Hf3Pd2Zr (P4mm, #99), point defect Zr_Hf^{×} (next to 5 Hf, 4 Pd and 4 Zr), calculated in a cell of 24 atoms | DFT (PBEsol) | density of states within about 0.4 eV of the Fermi energy 0.665 states/eV per atom
AuCdCsSe2 (C2/m, #12) | DD-RSH-CAM | computed widest band gap in the vicinity of the Fermi level 3.277 eV | computed occupied-unoccupied gap 3.277 eV
AgIn4Zr5 (P4/mmm, #123), (110) surface, d_slab = 8.8 Å | DFT (PBEsol) | specific surface energy 1.49 J/m2
scheelite-type BiF4Li, point defect O_F, 1/16 substitution | hybrid DFT (HSE06) | substitution energy 4.01 eV